Computed values

compound & theory & remark & dissociation energy at 0 K [eV] \\
\hline
the gas-phase dissociation GaCl3(NMe3)⁺ (in loosely held pieces) → GaCl2(NMe3)⁺ + Cl & ωB97M-V//ωB97X-D3(BJ) & not checked against measurements & 1.78 \\